monoclinic Pb4SnSe3TeS (space group Pm, #6)
functional: SOGGA
energy of mixing from Pb4SnSe3Te2 and Pb4SnSe3S2 in the R3m structure: 20.06 meV/atom